Calculated properties

HSE06+SOC run on Ag2HgSiTeS3 in Cm, n-type carriers finished: thermopower S with 1e+18 carriers/cm³ at 900 K = -450 μV/K, thermopower S with 1e+19 carriers/cm³ at 900 K = -261 μV/K, thermopower S with 1e+20 carriers/cm³ at 900 K = -125 μV/K